At the DFT-r2SCAN level, the tantalum-scandium pair (Ta_Hf–Sc_Hf) in baddeleyite-type HfO₂ (global-minimum configuration found for each charge state) (remark: the supercell may bias an open shell's anisotropy; not checked against measurements) shows a biaxial strain coefficient of the formation energy ((001) plane, tensile strain positive) in charge state -1, Fermi energy at the valence-band maximum of 10 meV/% and a formation energy change per unit tensile strain under [100] uniaxial stress, q = -1, E_F at the valence band maximum of -41 meV/%. According to DFT-HSE06, the chlorine-calcium pair (Cl_O–Ca_Ga) in β-Ga₂O₃ (C2/m) (global-minimum configuration found for each charge state) (remark: the supercell may bias an open shell's anisotropy; not checked against measurements) has a biaxial strain coefficient of the formation energy ((001) plane, tensile strain positive) in charge state +2, Fermi energy at the valence-band maximum of -353 meV/% and a formation energy change per unit tensile strain under [100] uniaxial stress, q = +2, E_F at the valence band maximum of -71 meV/%.